| Compound | Symmetry | Case | Functional | Remark | Result |
|---|---|---|---|---|---|
| orthorhombic AlB3N4 | Amm2, No. 38 | - | rVV10 | doubtful | hole mass (harmonic mean over directions) 1.331 m_e |
| rutile hafnia | - | +0.8% equibiaxial strain in (001) | PBEsol | - | hole mass (harmonic mean over directions) 2.015 m_e; energy relative to the unstrained cell 1.699 meV/atom; mean in-plane stress, positive in tension 3.022 GPa |
| glaserite-type K3NaO8Se2 | - | -1.5% strain applied along the [1-100] axis | r²SCAN | doubtful | hole mass (harmonic mean over directions) 3.095 m_e |
| MoS4W | - | 2D slab, -1% in-plane biaxial strain | GFN1-xTB (tight binding) | doubtful | hole mass (harmonic mean over directions) 0.841 m_e |
| orthorhombic GeHfO8Si2 | Cmm2, No. 35 | - | PBEsol | - | hole mass (harmonic mean over directions) 1.644 m_e; shear modulus (Hill average) 147.9 GPa; Young's modulus (Hill average) 371.2 GPa |
| monoclinic Br2CdCl2Hg | P2_1/m, No. 11 | -1.6% strain applied along the [010] axis | vdW-DF2 | doubtful | hole mass (harmonic mean over directions) 1.169 m_e |
| trigonal PtS4Sn | P-3m1, No. 164 | +2% biaxial strain in (0001), no Poisson relaxation | PBE+D3(BJ) | doubtful | hole mass (harmonic mean over directions) 1.472 m_e |
| GeSi3 | P3m1 | +1.2% biaxial strain in the (0001) plane | GLLB-SC | - | hole mass (harmonic mean over directions) 0.216 m_e |